Simulation summary

crystal & symmetry & case & method & remark & electron band mass [mₑ] \\
\hline
monoclinic KSnFI$_{2}$ & P2$_{1}$/m & - & DFT-LDA & doubtful & 0.56 \\
rhombohedral BaBi$_{2}$O$_{4}$ & R-3m & free-standing 2D crystal, layer count 3 & HISS & - & 1.29 \\
CdBiS2Cl & C2/m & - & r2SCAN meta-GGA & - & 0.37 \\
rhombohedral Sr$_{2}$CaP$_{2}$O$_{8}$ & R-3m & - & DFT-LDA & - & 0.54 \\
monoclinic SnGeS$_{2}$Se$_{2}$ & Cm & - & rev-vdW-DF2 & doubtful: differences from other cells or methods may come from unequal k-meshes, smearings or other settings & 0.32 \\
orthorhombic BiSF & Pnma & free-standing 2D crystal, 1L & rVV10 & - & 0.33 \\
RbK2Ag3C6 & C2/m & - & mBJ & doubtful & 0.67 \\
monoclinic SrMg$_{5}$Se$_{6}$ & C2/m & - & SCAN+rVV10 & - & 0.39 \\
orthorhombic ScIn$_{3}$Cr$_{2}$O$_{12}$ & Amm2 & - & LAK & - & 1.47 \\
Ag2WSe4 & I-42m & sheet, 1 layer & rVV10 & - & 1.99 \\
rhombohedral SiP & R3m & free-standing 2D crystal, layer count 2 & HSE06+D3 & - & 0.24 \\
trigonal CdGeTeO$_{6}$ & P312 & - & r2SCAN meta-GGA & - & 0.29 \\
trigonal MgCd$_{2}$Hf$_{3}$N$_{6}$ & P31m & - & AK13 & - & 0.36 \\
trigonal Ca$_{6}$SO$_{2}$Cl$_{6}$ & P-31m & - & PBEsol+D3 & - & 0.75 \\
orthorhombic Sc$_{4}$P$_{2}$SbAsO$_{16}$ & Immm & - & r2SCAN meta-GGA & - & 0.42 \\
monoclinic Cs$_{2}$Mg$_{2}$Zn$_{6}$As$_{3}$P$_{3}$ & C2 & - & mBJ & - & 0.29 \\
tetragonal La$_{2}$Zr$_{2}$O$_{5}$Te$_{2}$ & I4/mmm & - & N12 & - & 0.89 \\
triclinic Mg$_{6}$S$_{4}$TeSe & P1 & - & r2SCAN meta-GGA & - & 0.26 \\
triclinic NbV$_{3}$O$_{10}$ & P1 & - & mBEEF & - & 1.92 \\
monoclinic WMo$_{4}$Se$_{10}$ & Cm & - & r2SCAN+SOC & doubtful & 0.58 \\
tetragonal Cd$_{2}$SnSe$_{4}$ & I-4 & - & DFT (PBEsol) & - & 0.08 \\
tetragonal In$_{2}$GaAl$_{2}$Sb$_{5}$ & I-4m2 & - & DFT (PBEsol) & doubtful: the gap is so narrow that the bands may be inverted & 0.02 \\
orthorhombic Ga$_{4}$NP$_{2}$Sb & Fmm2 & - & r2SCAN meta-GGA & doubtful & 0.19 \\
Sb2ScAlO6 & R3m & - & r2SCAN+rVV10 & - & 0.50 \\
orthorhombic AlIn$_{2}$As$_{3}$ & Cmc2$_{1}$ & - & DFT (PBEsol) & - & 0.03 \\
orthorhombic Cs$_{2}$AgCuO$_{4}$ & Amm2 & - & DFT (PBEsol) & doubtful & 2.94 \\
monoclinic Bi$_{5}$AsSb$_{2}$Se$_{4}$Te$_{8}$ & Pm & - & MGGAC & - & 0.37 \\
monoclinic Li$_{4}$BaSrO$_{4}$ & C2/m & - & WC & doubtful & 0.85 \\
monoclinic BiSbGa$_{2}$O$_{6}$ & Cm & - & r2SCAN meta-GGA & - & 0.43 \\
rhombohedral MgCd$_{2}$HgTe$_{4}$ & R3m & - & HISS & - & 0.10 \\
monoclinic MgAl$_{2}$Se$_{2}$Te$_{2}$ & C2 & - & DFT-LDA & - & 0.32 \\
orthorhombic WMoS$_{2}$Se$_{2}$ & Pmc2$_{1}$ & - & HSE12 & doubtful & 0.60 \\